First-principles data

bond-breaking step MoOF4* → MoOF3* + F* on fluorine-precovered molybdenum (110), 10.7 F nm⁻², lateral cell area: 1.12 nm² | harmonic transition-state theory on rev-vdW-DF2 (remark: this method missed its lab check on clean surfaces' barriers; the layer rearranges into a higher form than its reference, and a lower one may exist; an adsorbed state may be short-lived; the layer has a lower arrangement that the search missed; may be too fast, as any rise to the separated fragments isn't counted) | log₁₀ of the forward rate constant k_f (s⁻¹) at 200 °C 11.1 | log₁₀ of the forward rate constant k_f (s⁻¹) at 300 °C 11.4 | log₁₀ of the forward rate constant k_f (s⁻¹) at 400 °C 11.6
β-Si3N4(0001) with 6.0 × 10¹⁴ F/cm² and 6.0 × 10¹⁴ NH/cm², etch step (*N)SiF3 + HF(g) + H2O(g) → *NH + H2O(g) + SiF4(g) (HF breaking the last Si-N back bond, with H2O as the proton's relay; once the site has reacted with 2 HF), 1.50 nm² slab model | HSE06-D3(BJ)//r2SCAN+rVV10 with a CCSD(T) cluster correction (remark: not checked against measurements) | ΔE_ads of the co-adsorbed reactant pair (negative if favorable) -0.89 eV | energy of reaction for infinitely separated reactants and products -0.79 eV | adsorbed product complex energy with respect to the isolated reactants -1.50 eV | product desorption energy (total for both gas molecules) 0.70 eV
the reaction CHNH* → CH* + NH* on Al-terminated D023-ZrAl3(110) | optB88-vdW//rev-vdW-DF2 (remark: the same calculation in rev-vdW-DF2 missed its lab check) | activation barrier relative to the adsorbed reactant 0.72 eV
MoP (space group P-6m2), dissolved Nb, rich limits set by the pure elements or spontaneous vacancies, ignoring other compounds | optB86b-vdW on r2SCAN geometries (remark: the same calculation in r2SCAN missed its lab check; this route is in doubt) | activation energy for Mo-vacancy-mediated diffusion at equilibrium under Mo-rich conditions, referenced to the most stable site 6.26 eV | activation energy for Mo-vacancy-mediated diffusion at equilibrium under P-rich conditions, referenced to the most stable site 4.89 eV